Calculated properties

According to detailed balance with unit sticking on optB88-vdW//rev-vdW-DF2, SiF(CH3)3 adsorbed on Mo(110) (remark: the same calculation in rev-vdW-DF2 missed its lab check on binding energies) has a log10(k_des/s⁻¹) at 200 °C of 9.5, a log10(k_des/s⁻¹) at 300 °C of 10.5 and a log10(k_des/s⁻¹) at 400 °C of 11.2.